Calculated properties

Q: What does r2SCAN+rVV10 give for the band of the umbrella of CH3 bonded to Si (3 modes per cell) at the reacting site after the step O-H* + SiMe3(NMe2) → O-SiMe3* + HNMe2 on a-HfO2 terminated by OH at an areal density of 6.7 nm⁻² (supercell cross-section 1.2 nm²) (remark: such values missed their lab check in r2SCAN+rVV10; one small patch, and a learned potential made the glass; the product may have lower forms)?
A: The harmonic vibrational frequency (intensity-weighted average) is 1259 1/cm and the ω_harm (D in place of H) is 1001 1/cm.

Q: What does RPBE+D4 give for Mn substituting for Al at the coincidence interface of NiAl(110) with two sheets of graphene (one solute atom per 1.04 nm², matched at 9:20 surface cells, rotated by 30°, graphene strained by 0.8% and -1.2%) (remark: the same calculation in r2SCAN missed its lab check; an idealized interface, with no sites tried inside the graphene)?
A: The Δ(2γ_int) per solute atom in the Rice-Wang model, solute on the NiAl fracture surface (negative = embrittling) is 0.01 eV.

Task: estimate the transition-state theory on RPBE with PBEsol's prefactor result for a single Bi adatom on W(211) (remark: the same calculation in r2SCAN+rVV10 missed its lab check on barriers).
Answer: rate constant k_hop(25 °C) per path, second easiest direction 1.9e-07 s⁻¹, rate constant k_hop(100 °C) per path, second easiest direction 0.0011 s⁻¹, rate constant k_hop(250 °C) per path, second easiest direction 23 s⁻¹ and rate constant k_hop(400 °C) per path, second easiest direction 5500 s⁻¹

Q: What does PBE0-D3(BJ)//ωB97X-D3(BJ) give for the gas-phase oxidative addition Cu(acac) + Si2H6 → Cu(SiH3)2(acac) (acac: acetylacetonate) (remark: the same calculation in ωB97M-V missed its lab check on activation energies)?
A: The Δ‡H at 298 K (singlet PES, referenced to separated reactants) is -86.7 kJ/mol.

Q: What does LC-ωPBE-D3(BJ)/SMD//B3LYP-D4 give for the aqueous cleavage of the Nb-O bond of NbO(OH)2-ONbO(OH)2 (a cluster model of Nb2O5) by HF with H3O⁺ (3 further explicit waters, etchant at 1 mol/L, its parts already together, a path on which the metal first binds the new group) (remark: this method missed its lab check; the change with temperature is unreliable; the metal has fewer neighbors than in many solids, so may react far more easily than its film; the metal may hold too few waters; ωB97M-V's barriers on metals are below measured ones; forms with a further bridge, which can be much lower, were left out)?
A: The per-bond log10 TST rate (rate in s⁻¹) for 1 M preassociated etchant at T = 80 °C is 7.6.

Q: What does PBEsol give for the band of the bend of OH bonded to Ga and In (mixed with the antisymmetric deformation of SiH3 bonded to O; umbrella of SiH3 bonded to O; the higher in wavenumber of 2 such; one mode per cell) at the reacting site after the step O-H* + SiH3(NiPr2) → O-SiH3* + HNiPr2 on a-InGaZnO4 terminated by OH at an areal density of 6.9 nm⁻² (supercell cross-section 1.2 nm²) (remark: such values missed their lab check in r2SCAN+rVV10; one small patch, and a learned potential made the glass; the product may have lower forms)?
A: The harmonic frequency is 969 1/cm.

Task: estimate the rev-vdW-DF2 result for SiH4 adsorbed on the Mo(110) surface with 1.7 preadsorbed acetylacetonate ligands per nm² (1.75 nm² cell, acac: acetylacetonate) (remark: the layer rearranges into a higher form than its reference, and a lower one may exist; an adsorbed state may be short-lived; it may split as it lands; the search may have missed a lower arrangement of the layer).
Answer: Bader net charge Q_ads -0.72 e, Δφ on adsorption -0.04 eV and highest harmonic wavenumber of the adsorbate 2115 1/cm

Q: What does HSE06 on r2SCAN geometries give for an O atom (bonded to 4 In; 3.24 Å from the defect) at an O vacancy holding one H (charge +1; as H on metal; the missing O was bonded to 3 In and 1 Zn; nearest metals Zn at 2.0 Å, In at 2.1 Å, In at 2.2 Å, In at 2.8 Å and In at 3.5 Å) in amorphous In-Zn mixed oxide with a molar In-to-Zn ratio of 2:1 (remark: such values missed their lab check; a learned potential made the glass)?
A: The electric quadrupole coupling constant C_Q of the O-17 nucleus is 2.50 MHz.

Q: What does r2SCAN on HSE06 geometries give for vanadium (V, which isn't a vacancy) on Si's site next to a vacancy of C in 4H-SiC [P63mc] (4H polytype, charge 0, spin 1/2, on the hexagonal site of C and the hexagonal site of Si, about Cs symmetry, nucleus: Si with 3 C at 1.86 to 1.90 Å, 2.79 Å from the atom with the most spin, mean of 2 alike) (remark: the isotropic part lacks core polarization)?
A: The ²⁹Si isotropic hyperfine coupling constant is 6.81 MHz and the anisotropic ²⁹Si hyperfine constant b (A∥ = a + 2b) is -4.25 MHz.

Q: What does harmonic transition-state theory on rev-vdW-DF2 give for the reaction Ru(EtCp)2* → Ru(cyclo[C(CHCH3)CHCHCHCH])(EtCp)* + H* on Al-terminated RuAl(100) precovered with 6.2 CH3 per nm² (cell cross-section 1.61 nm^2) (remark: this method missed its lab check on clean surfaces' barriers; may be too fast, as any rise to the separated fragments isn't counted)?
A: The log₁₀ of the forward rate constant kf (s⁻¹) at 200 °C is -3.9, the log₁₀ of the forward rate constant kf (s⁻¹) at 300 °C is -0.9, the log₁₀ of the forward rate constant kf (s⁻¹) at 400 °C is 1.2 and the log10 of the reactive sticking probability at 300 °C, assuming no blocking by the layer is -12.9.

Q: What does HSE06 give for the (P_Si–B_Si) defect complex in sinoite (disilicon dinitride oxide) (minimum-energy configuration at every charge state) (remark: the supercell may bias an open shell's anisotropy; not checked against measurements)?
A: The formation energy relative to the unstrained crystal at -1.5% hydrostatic volume strain, charge +1, Fermi energy at the valence band edge is -225 meV, the formation energy relative to the unstrained crystal at +1.5% hydrostatic volume strain, charge +1, Fermi energy at the valence band edge is 226 meV, the ΔE_form (-2% biaxial strain, (001) plane, q = +1, EF at VBM) is -555 meV, the ΔEf (q = +1, EF = E_VBM) at -1% strain under uniaxial stress along [100] is -125 meV and the ΔEf (q = +1, EF = E_VBM) at +1% strain under uniaxial stress along [100] is 125 meV.

Q: What does r²SCAN give for Zn segregated to the coincidence interface between Ru(0001) and O-terminated alpha-quartz SiO2(0001) (0.82 nm² of interface per solute atom, surface cell ratio 13:4, relative rotation 13.9°, residual SiO2 strain -0.9% / -0.9%) (remark: this method missed its lab check; an idealized interface, with no sites tried inside the SiO2; may depend strongly on the coverage; the fracture surfaces are metastable; the bare oxygen-rich face may have a lower form)?
A: The Rice-Wang ΔW_sep per solute, solute retained on the cleaved Ru surface (< 0 embrittling) is -0.06 eV and the change in ideal work of separation per area, solute remaining on the Ru surface is -0.01 J/m².

Q: What does rev-vdW-DF2 give for an ordered monolayer of the amine C12H27N (R-NH2 → RNH2*, R = dodecyl) on bare Re(0001) (3.81 molecules per nm², 1 per cell) (remark: not checked against measurements)?
A: The SAM formation energy per molecule vs the unfunctionalized surface and gas-phase precursor (negative if exothermic) is -2.04 eV, the energy change per unit area on reaction of the gas with the uncoated surface (negative if energy is released) is -7.8 eV/nm² and the substrate work function before coating is 5.27 eV.

Task: estimate the harmonic transition-state theory on rev-vdW-DF2 result for CH3OH* → CH2OH* + H* on Ru(0001) with 1.3 2,3-dimethylbutadiene molecules per nm² preadsorbed (1.59 nm² cell, dmbd: 2,3-dimethylbutadiene) (remark: this method missed its lab check on clean surfaces' barriers; any barrier to entering the layer is left out).
Answer: log10 of the reactive sticking probability at 300 °C, assuming no blocking by the layer -3.6

Q: What does r²SCAN give for F trapped at a vacancy of C in Ta2AlC [P63/mmc] (F next to 3 Ta and 3 Al, including the vacancy's formation, F taken from F2 gas, removed C referred to the pure element) (remark: not checked against measurements; a site further from the vacancy may bind it more)?
A: The energy of solution ΔE_sol (ZPE not included) is 0.69 eV and the dissolution energy including zero-point vibrational energy is 0.73 eV.

Q: What does DD-r2SCAN give for Tc_Al in alpha-aluminum oxide (net spin moment: 1 μB for charge +3, 2 μB for charge +2)?
A: The mass-weighted displacement ΔQ between charge states +3 and +2 is 1.19 amu^½ Å and the maximum atomic displacement between charge states +3 and +2 is 0.13 Å.

Q: What does r2SCAN + one-dimensional multiphonon theory with HSE06 coupling give for a vacancy of Ga next to interstitial H in beta-Ga2O3 [C2/m] (on the Ga site with 4 O neighbours at a mean 1.84 Å, net spin 2 μB at charge 0 and 1 μB at charge -1, in a metastable form at charge 0) (remark: one charge is never the lowest (negative U); the spin is unsure; the host also self-traps holes; from an extrapolated curve; near or past the s-wave limit, so it only shows fast capture; such values missed their lab check badly, and real capture can be far faster)?
A: The σp (direct multiphonon, 300 K, q = -1) is 1.4e-14 cm².

Q: What does HSE06 give for missing O atom with S added, near the boundary of amorphous HfO2 on amorphous InGaZnO4 (0.0 Å deep in a-HfO2, measured from interface 1) (remark: one site in one model; includes a wider rearrangement of the stack; not checked against measurements)?
A: The dissociation energy for release of a free S atom, defect charge q = +1 in both initial and final states is 4.04 eV and the dissociation energy for release of a free S atom, defect charge q = 0 in both initial and final states is 4.78 eV.

Task: estimate the r²SCAN result for GaP (space group F-43m) doped with Si to 1.5×10²¹ cm⁻³ (6.25% substitution of P) (without spin-orbit coupling, periodic arrangement of neutral dopant atoms, undoped bulk r2SCAN cell dimensions) (remark: not checked against measurements).
Answer: Fermi-surface spectral weight of the unfolded band 69 %, relative Si weight in the band's Fermi-surface states 10 % and pre-doping band weight on the replaced atom at EF 4.5 %

Task: estimate the rev-vdW-DF2 with HSE06 band edges result for B_Al in cubic Al4Sb3As [P-43m] (ordered compound, μi set to the pure elements) (remark: not checked against measurements).
Answer: defect formation energy with EF halfway between the VBM and CBM 1.84 eV and energetically most favorable charge state, Fermi level halfway between VBM and CBM 0.00 e

Q: What does B3LYP-D4/C-PCM give for the aqueous cleavage of the As-O bond of As(OH)2-OAs(OH)2 (a cluster model of the native oxide of a III-V compound of As) by OH⁻ (plus 3 explicit H2O, etchant conc. 1 M, proceeding associatively) (remark: this method missed its lab check)?
A: The free energy difference at 25 °C between the two points that fix the ωB97M-V barrier (upper minus lower) is 51.4 kJ/mol.

Task: estimate the PBEsol ΔSCF on r2SCAN+rVV10 geometries result for an O atom (in C5H3F6O2; bonded to C, and to Si of the surface; accepting an H bond from O) of reacted hexafluoroacetylacetone (enol) (turned into C5H3F6O2 (with H from the slab, on Si)) on H-capped Si(110) with H bonded 1:1 to the top-layer Si atoms (at a coverage of 0.80/nm²) (remark: not checked against measurements; other products may be lower).
Answer: O 1s chemical shift relative to O bonded to C in gas-phase Hhfac -2.05 eV

Q: What does r2SCAN+rVV10//rev-vdW-DF2 give for the reaction HF* → F* + H* on Si-terminated IrSi(011) (axes b < a < c) precovered with 10.2 F per nm² (1.57 nm² cell) (remark: the same calculation in rev-vdW-DF2 missed its lab check on clean surfaces' barriers; the layer has a lower arrangement that the search missed; the surface itself rearranges; counts from the reactant's rearranged layer; the search may have missed a lower arrangement of the layer; may include a further rebuilding of the surface)?
A: The apparent activation energy relative to the gas-phase reactant is 0.37 eV and the coverage-induced shift of the transition-state energy from its clean-surface value, both relative to the gas phase is 0.67 eV.

Q: What does r2SCAN+rVV10 give for a shorted capacitor of polar (Pca21) Hf0.5Zr0.5O2 (001) between Mo(110) electrodes (8 cation planes thick, ordered alloy, bcc Mo strained to fit the film, single domain, polarization counted from cubic fluorite, with In in place of all the outermost cations and 1/2 O removed for each outermost cation at its top interface, polarized toward the top interface) (remark: not checked against measurements; an interface reacted)?
A: The top-interface n-type SBH change from its stoichiometric value is 0.78 eV.

Task: estimate the HSE06 ΔSCF result for a Zr atom (bonded to 5 O at 2.01 to 2.12 Å; 3.6 Å from the defect's centre; 0.8 Å into the amorphous ZrO2 from the interface) at an O vacancy (charge +2; 4.1 Å into the amorphous ZrO2 from the interface) in a stack of ZrO2 on Al2O3 (both amorphous) (remark: atoms' shifts narrowly missed their lab check; one small model of the interface; includes a wider rearrangement of the stack).
Answer: zirconium 3d binding energy minus its average over the interior of the amorphous ZrO2 lacking the defect 0.66 eV

Q: What does RPBE-D3//r2SCAN+rVV10 give for MeOH adsorbed on bare Ge(111), with adatoms and rest atoms (2×2) (not dissociated, surface concentration 0.60E14 cm-2) (remark: the same calculation in r2SCAN+rVV10 missed its lab check)?
A: The adsorption energy E_ads (negative = exothermic) is -0.31 eV.

Task: estimate the PBE0-D3(BJ) on r2SCAN+rVV10 geometries result for the reaction Y-O + NH3 → Y-NH2 + H-O of one molecule with one Y-O bond in amorphous Y2O3 (at one 2.19 Å bond picked for a low transition state, with the attacked Y bonded to 6 O, and the leaving O to 3 Y at angles of 113° and 124° to the bond) (remark: the same calculation in r2SCAN+rVV10 missed its lab check on reaction energies; a learned potential made the glass; other bonds change too; the search is unsure in glasses with a metal; the attacked bond doesn't fully break; includes a lasting rearrangement of the glass).
Answer: net reaction energy E_rxn (reference: molecule in vacuum and empty glass matrix, negative values favorable) -0.51 eV

Task: estimate the r²SCAN result for cleavage on the (110) plane of orthorhombic nickel monosilicide [Pnma] (structure of MnP type with axes ordered b < a < c, corrugated cut with 0.40 Å interdigitation of the halves, Si terminations top and bottom) (remark: this cut was chosen for its relaxed work, and a flat one may break fewer bonds).
Answer: dangling-bond density of the as-cut surface 53.0 per nm²

Q: What does r2SCAN with HSE06 band edges give for Sb_P in cubic InAl3P4 [P-43m] (chemically ordered alloy, growth conditions giving the lowest formation energy, Δμ(Sb) = 0 eV, Δμ(P) = -0.26 eV with respect to elemental Sb and P) (remark: the defect may not keep this charge in a larger cell; not checked against measurements)?
A: The ΔEf(q = +2) with the Fermi energy at the VBM is 1.30 eV.

Task: estimate the r2SCAN on HSE06 geometries result for Pt on Ge's site in rutile GeO2 [P42/mnm] (charge +1, spin 1/2, about D2h symmetry, nucleus: O with 2 Ge at 1.88 to 1.93 Å and 1 Pt at 1.95 Å, 1.95 Å from the atom with the most spin, mean of 4 alike).
Answer: ¹⁷O quadrupolar coupling constant CQ 8.33 MHz and spin density integrated over the atom's Voronoi cell 0.061 electrons

Task: estimate the HSE06-D3(BJ)//r2SCAN+rVV10 result for the reaction Zr* + 4 F* + 3 Hacnac(g) → Zr vacancy + ZrF(acnac)3(g) + 3 HF(g) (acnac = 4-iminopent-2-en-2-olate) at a top Zr atom (originally bonded to 6 F) on β-ZrF4(100) (1.54 nm² cell) (remark: r2SCAN+rVV10 missed its lab check on which materials etch).
Answer: overall reaction energy, normalised to the number of atoms removed 3.51 eV

Q: What does r2SCAN with half a core hole give for an O atom (neighbours Ga at 1.85 Å (which has 4 O), Zn at 1.91 Å (4 O), In at 2.18 Å (6 O)) in amorphous In-Ga-Zn oxide (In:Ga:Zn = 1:2:1) (defect-free, quenched sample 8, 1 eV broadening, energy scale calibrated to ZnO's measured peak) (remark: such values missed their lab check; a learned potential made the glass)?
A: The O K-edge absorption threshold (taken at a cross-section of 0.25 Mb) is 532.02 eV, the center of gravity of the O K-edge absorption from 528 to 548 eV is 538.49 eV, the O K-edge NEXAFS peak position (1st of 3) is 535.0 eV, the position of the 2nd of 3 oxygen K-edge absorption peaks is 537.6 eV and the E_peak (O K-edge absorption, peak 3 of 3) is 540.6 eV.